{"compound": "MgHfPtZn", "space_group": "F4̄3m", "method": "optB86b-vdW", "C44 [GPa]": 76.24, "Poisson's ratio (Voigt–Reuss–Hill average)": 0.337, "polycrystalline longitudinal sound velocity [km/s]": 4.132, "polycrystalline shear wave velocity [km/s]": 2.047, "Debye characteristic temperature from elastic data [K]": 266.8}
{"compound": "BaPt₂Ni", "space_group": "R3̄m", "method": "MACE-MPA-0 (machine-learned potential)", "C44 [GPa]": 11.07, "Poisson's ratio (Voigt–Reuss–Hill average)": 0.312}
{"compound": "ScAg₂Zn", "space_group": "Fm3̄m", "method": "DFT-PBEsol", "C44 [GPa]": 46.56, "unscreened plasma energy averaged over polarisation directions [eV]": 5.368, "orientation-averaged ρλ product [10⁻¹⁶ Ω m²]": 10.06, "Poisson's ratio (Voigt–Reuss–Hill average)": 0.392}
{"compound": "Zn₄SSe₂Te", "space_group": "I4̄", "method": "PET-OMat-S (machine-learned potential)", "C44 [GPa]": 36.34, "Poisson's ratio (Voigt–Reuss–Hill average)": 0.288, "polycrystalline longitudinal sound velocity [km/s]": 4.245, "polycrystalline shear wave velocity [km/s]": 2.318, "Debye characteristic temperature from elastic data [K]": 266.4}
{"compound": "NaAlSnPbO6", "space_group": "R3", "method": "DFT-PBEsol", "C44 [GPa]": 67.43, "highest Γ-point phonon frequency of the simulation cell [1/cm]": 656.5, "E_mix (ref. NaAlPb₂O₆ and NaAlSn₂O₆, both R3) [meV per atom]": -7.372, "Poisson's ratio (Voigt–Reuss–Hill average)": 0.271, "polycrystalline longitudinal sound velocity [km/s]": 5.801, "polycrystalline shear wave velocity [km/s]": 3.252}
{"compound": "TiAgIn", "space_group": "P63/mmc", "method": "PET-OMat-S (machine-learned potential)", "C44 [GPa]": 30.59, "Poisson's ratio (Voigt–Reuss–Hill average)": 0.298, "polycrystalline longitudinal sound velocity [km/s]": 4.256, "polycrystalline shear wave velocity [km/s]": 2.281, "Debye characteristic temperature from elastic data [K]": 283.9}
{"compound": "Y₄Pt₃Pd", "space_group": "P4/mmm", "method": "PET-OMat-S (machine-learned potential)", "C44 [GPa]": 34.52, "Poisson's ratio (Voigt–Reuss–Hill average)": 0.341, "polycrystalline longitudinal sound velocity [km/s]": 3.893, "polycrystalline shear wave velocity [km/s]": 1.911, "Debye characteristic temperature from elastic data [K]": 229.9}
{"compound": "ZrTiZn", "space_group": "I4mm", "method": "PET-OMat-S (machine-learned potential)", "C44 [GPa]": 76.97, "Poisson's ratio (Voigt–Reuss–Hill average)": 0.296, "polycrystalline longitudinal sound velocity [km/s]": 5.074, "polycrystalline shear wave velocity [km/s]": 2.730, "Debye characteristic temperature from elastic data [K]": 343.6}
{"compound": "Sr2BaIn", "space_group": "P4mm", "method": "SevenNet-0 (machine-learned potential)", "C44 [GPa]": 8.73, "Poisson's ratio (Voigt–Reuss–Hill average)": 0.310, "polycrystalline longitudinal sound velocity [km/s]": 2.707, "polycrystalline shear wave velocity [km/s]": 1.420, "Debye characteristic temperature from elastic data [K]": 131.9}
{"compound": "CuIn₃N₂S₂", "space_group": "P4̄m2", "method": "SevenNet-l3i5 (machine-learned potential)", "C44 [GPa]": 43.73, "Poisson's ratio (Voigt–Reuss–Hill average)": 0.344, "polycrystalline longitudinal sound velocity [km/s]": 4.962, "polycrystalline shear wave velocity [km/s]": 2.422, "Debye characteristic temperature from elastic data [K]": 305.8}
{"compound": "Te2P2S", "space_group": "R-3m", "method": "PET-OMat-S+D3(BJ) (machine-learned potential)", "C44 [GPa]": 40.46, "Poisson's ratio (Voigt–Reuss–Hill average)": 0.184}
{"compound": "Ga₇P₃As₂Sb₂", "space_group": "R3m", "method": "PET-OMat-S (machine-learned potential)", "C44 [GPa]": 32.06, "Poisson's ratio (Voigt–Reuss–Hill average)": 0.244, "theoretical Vickers hardness (Hv, empirical model) [GPa]": 5.421, "polycrystalline longitudinal sound velocity [km/s]": 4.708, "polycrystalline shear wave velocity [km/s]": 2.741, "Debye characteristic temperature from elastic data [K]": 313.1}